tetragonal Cs2PbCl2At2 [I4/mmm, tetragonal]
functional: mBEEF
hole mass (harmonic mean over directions): 1.018 m_e

ZrSn2S6 [P-31m]
functional: mTASK
hole mass (harmonic mean over directions): 1.202 m_e

orthorhombic RbGa2F7 [Cmmm, orthorhombic]
functional: rSCAN
remark: doubtful
hole mass (harmonic mean over directions): 3.870 m_e

orthorhombic Sr5CaHfO8 [Immm, orthorhombic]
functional: LDA
remark: doubtful
hole mass (harmonic mean over directions): 1.425 m_e

Na2ThF6 [P-31m]
functional: r²SCAN+D3(BJ)-ATM+SOC
remark: doubtful
hole mass (harmonic mean over directions): 8.441 m_e

orthorhombic Mg2HgSe2Te [Cmc2_1, orthorhombic]
functional: r2SCAN
hole mass (harmonic mean over directions): 0.433 m_e
shear modulus (Hill average): 15.21 GPa
Young's modulus (Hill average): 41.05 GPa
Poisson's ratio (Hill average): 0.349
longitudinal speed of sound in a polycrystal: 3.610 km/s
transverse speed of sound in a polycrystal: 1.737 km/s

trigonal CuI [P-3m1, trigonal], two-dimensional structure, 3 layers thick
functional: rVV10
hole mass (harmonic mean over directions): 0.494 m_e

rhombohedral Na4AgI5 [R-3m, rhombohedral]
functional: LDA
hole mass (harmonic mean over directions): 1.064 m_e

tetragonal RbMgSb [P4/nmm, tetragonal]
functional: WC
remark: doubtful
hole mass (harmonic mean over directions): 0.503 m_e

rhombohedral Na2LiRh3S6 [R-3, rhombohedral]
functional: SOGGA
hole mass (harmonic mean over directions): 1.272 m_e
shear modulus (Hill average): 37.79 GPa
Young's modulus (Hill average): 97.19 GPa
highest zone-centre vibration of the computed cell: 357.4 cm⁻¹
energy of mixing from LiRhS2 and NaRhS2 in the P-3m1 structure: 14.87 meV/atom
Poisson's ratio (Hill average): 0.286

monoclinic Sn3S4Se2 [C2/m, monoclinic], two-dimensional structure, 1L
functional: rev-vdW-DF2
hole mass (harmonic mean over directions): 0.419 m_e

NaCl-type MgSe
functional: PBEsol
hole mass (harmonic mean over directions): 0.344 m_e
shear modulus (Hill average): 44.33 GPa
Young's modulus (Hill average): 108.3 GPa
elastic constant C11: 126.7 GPa
elastic constant C12: 33.87 GPa
elastic constant C44: 42.99 GPa

cubic K2YO6I [Fm-3m, cubic]
functional: PBEsol
remark: doubtful
hole mass (harmonic mean over directions): 1.747 m_e

monoclinic Ba3In2P4 [C2/m, monoclinic]
functional: r2SCAN
hole mass (harmonic mean over directions): 0.486 m_e

Cd2Zn5HgS2Te6 [Amm2]
functional: PBEsol
remark: doubtful
hole mass (harmonic mean over directions): 0.169 m_e

monoclinic AuHgS [C2/m, monoclinic]
functional: PBEsol
hole mass (harmonic mean over directions): 0.202 m_e

rhombohedral CaYAsS [R3m, rhombohedral]
functional: HSE06
hole mass (harmonic mean over directions): 0.382 m_e
shear modulus (Hill average): 45.61 GPa
Young's modulus (Hill average): 111.0 GPa
elastic constant C11: 127.1 GPa
elastic constant C12: 34.35 GPa
elastic constant C13: 37.92 GPa

AlInGa3P5 [Cm]
functional: optB88-vdW
hole mass (harmonic mean over directions): 0.221 m_e

Pb4S2SeTe [C2/m]
functional: LDA
remark: doubtful
hole mass (harmonic mean over directions): 0.128 m_e

trigonal CsScCdBr6 [P312, trigonal]
functional: HSE06
remark: doubtful
hole mass (harmonic mean over directions): 3.542 m_e

lonsdaleite (C) [P63/mmc]
functional: TASK
hole mass (harmonic mean over directions): 0.378 m_e
experimental value: C (diamond, Fd-3m): hole mass = 1.1 m_e (single crystal, 1e+16 carriers per cm³, 300 K, type IIb, p-type, optical)

orthorhombic Al2BiSbO8 [Cmmm, orthorhombic]
functional: TASK
hole mass (harmonic mean over directions): 1.376 m_e

CsCuSe [Cmcm]
functional: mBEEF
remark: doubtful
hole mass (harmonic mean over directions): 0.708 m_e

tetragonal In6TeSe2S12 [I4/m, tetragonal]
functional: r2SCAN
hole mass (harmonic mean over directions): 1.591 m_e
energy of mixing from In2TeS4 and In2SeS4 in the I4/m structure: 3.012 meV/atom

triclinic LaY3Cu4S4Te4 [P1, triclinic]
functional: r2SCAN
hole mass (harmonic mean over directions): 0.421 m_e
shear modulus (Hill average): 31.02 GPa
Young's modulus (Hill average): 80.60 GPa
energy of mixing from YCuSTe and LaCuSTe in the P21/c structure: 2.527 meV/atom
Poisson's ratio (Hill average): 0.299
longitudinal speed of sound in a polycrystal: 4.227 km/s

orthorhombic Cs2As2P [Fmmm, orthorhombic]
functional: vdW-DF3-opt1
hole mass (harmonic mean over directions): 0.541 m_e

monoclinic K3Na3Cd3Sn2PbS12 [C2, monoclinic]
functional: PBEsol
remark: doubtful: it relaxed to a cell whose proportions differ from the given one's by over 8%
hole mass (harmonic mean over directions): 0.847 m_e
median energy of the optical transitions: 5.314 eV
energy of mixing from KNaCdSnS4 and KNaCdPbS4 in the I-4 structure: 0.147 meV/atom

monoclinic Cu3AgCd2Si2Te8 [C2, monoclinic]
functional: r2SCAN
hole mass (harmonic mean over directions): 0.198 m_e
energy of mixing from Cu2CdSiTe4 and Ag2CdSiTe4 in the I-42m structure: 3.249 meV/atom

trigonal CdZn5Se4TeS [P3, trigonal]
functional: MGGAC
hole mass (harmonic mean over directions): 0.408 m_e

Hf2ZrS4Se2 [Cm], sheet, 1 layer
functional: rVV10
hole mass (harmonic mean over directions): 0.227 m_e

monoclinic CsPdBr3 [C2/c, monoclinic]
functional: LDA
remark: doubtful
hole mass (harmonic mean over directions): 3.354 m_e

W3MoS8 [Pm]
functional: r²SCAN+D3(BJ)
hole mass (harmonic mean over directions): 0.661 m_e